Simulation summary

formula  symmetry  system  method  total spin moment per cell [Bohr magnetons]  highest spin moment of any atom [Bohr magnetons]
Ge2N2O  Cmc2_1  substitutional Re on the Ge site (ReGe), 25% Re  MS1  1  0.746
InGaAl2N4  I-42m  Mg substituting for Al, 1 in 8  r2SCAN+D3(BJ)  0.926  0.131